HSE06 hybrid DFT gives missing O atom with F added, near the boundary of amorphous SiO2 on amorphous InGaZnO4 (z = 2.2 Å into amorphous InGaZnO4, with z = 0 at interface 2) (remark: one site in one model; the defect moves or rebonds away from this site; an unsure charge correction; a lower structure may be missing; not checked against measurements) a binding energy (positive if bound) relative to interstitial F 5.1 Å into the amorphous InGaZnO4 (Fermi level at the VBM of amorphous InGaZnO4) of -1.60 eV, a binding energy (positive if bound) relative to interstitial F 5.1 Å into the amorphous InGaZnO4 (Fermi level at mid-gap of amorphous InGaZnO4) of 1.03 eV and a binding energy (positive if bound) relative to interstitial F 5.1 Å into the amorphous InGaZnO4 (Fermi level at the CBM of amorphous InGaZnO4) of 1.43 eV.